Computed values

r2SCAN+U predicts that Co$_{2}$Sr$_{2}$O$_{5}$ (Amm2) has a net magnetic moment μ of 0.1 Bohr magnetons per atom.

r2SCAN+rVV10 predicts that BiRa$_{2}$I (Fd-3m) has a net magnetic moment μ of 0.0 Bohr magnetons per atom.